Simulation summary

Crystal & Space group & System & Functional & Result \\
\hline
rock-salt ScS & Fm-3m & +3.6% uniaxial strain along [110] & DFT-HSE06 & lowest zone-center optical phonon frequency (negative if imaginary) 310.9 cm⁻¹ \\
YWB4 & P6/mmm & - & DFT-PBEsol & V/N 10 A^3/atom \\
ScHfV2P2 & #107 & - & AM05 & density of states within about 0.2 eV of the Fermi energy 0.402 states/eV per atom \\
MgZnMo2N4 & #164 & - & DFT-PBEsol & electron effective mass 0.68 m₀ \\